Simulation summary

HSE06 predicts that the (10$\bar{1}$1) surface plane of rhombohedral IrRu$_{4}$ (R$\bar{3}$m, #166) (6.9 Å slab) (remark: doubtful: it includes the strain energy of another functional's geometry) has a surface energy per unit area of 3.3 J/m2.
HISS gives the (101) surface plane of tetragonal CrV$_{8}$ (I4/mmm, #139) (8.4 Å slab) (remark: doubtful: it includes the strain energy of another functional's geometry) a surface energy per unit area of 2.8 J/m2.
PET-OMat-S (machine-learned potential) gives the (0001) surface plane of hexagonal NiMn$_{3}$ (P6$_{3}$/mmc, #194) (7.8 Å slab) a surface energy per unit area of 2.4 J/m2.
r2SCAN+SOC predicts that the (10$\bar{1}$0) surface plane of trigonal Cu$_{2}$IrMg$_{3}$ (P$\bar{3}$m1, #164) (11.4 Å slab) has a surface energy per unit area of 1.6 J/m2.
HSE06 gives the (110) surface plane of monoclinic AgLa$_{3}$O$_{6}$ (P2/m, #10) (9.5 Å slab) a surface energy per unit area of 0.7 J/m2.
WC gives the (11$\bar{2}$0) surface plane of hexagonal BaLiP (P$\bar{6}$m2, #187) (13.1 Å slab) a surface energy per unit area of 0.9 J/m2.
GGA-PBEsol predicts that the (001) surface plane of tetragonal Au$_{2}$Mg$_{4}$Ca (P4$_{2}$/mnm, #136) (8.9 Å slab) has a surface energy per unit area of 0.9 J/m2.
GGA-PBEsol predicts that the (001) surface plane of monoclinic Ti$_{2}$GeO$_{6}$ (C2/c, #15) (10.1 Å slab) has a surface energy per unit area of 1.1 J/m2.
r²SCAN gives the (100) surface plane of tetragonal NbTlNa$_{2}$O$_{4}$ (I$\bar{4}$2m, #121) (11.8 Å slab) (remark: doubtful: it includes the strain energy of another functional's geometry) a surface energy per unit area of 0.6 J/m2.
LDA predicts that the (100) surface plane of orthorhombic RhAsS (Pmn2$_{1}$, #31) (9.1 Å slab) (remark: doubtful: it includes the strain energy of another functional's geometry) has a surface energy per unit area of 1.7 J/m2.
HISS predicts that the (11$\bar{2}$0) surface plane of rhombohedral CuAgF$_{6}$ (R$\bar{3}$, #148) (7.9 Å slab) (remark: doubtful: it includes the strain energy of another functional's geometry) has a surface energy per unit area of 0.7 J/m2.
WC predicts that the (001) surface plane of perovskite YLaO$_{3}$ (11.7 Å slab) (remark: doubtful: it includes the strain energy of another functional's geometry) has a surface energy per unit area of 1.2 J/m2.